DFT results

Calculations on BaCaHgSb2 in Cmc2_1, #36 with r2SCAN yield a calculated lowest direct bandgap of 0.435 eV.
Calculations on RbScC2O6 in R-3, #148 with r2SCAN+D3(BJ) yield a calculated lowest direct bandgap of 3.924 eV.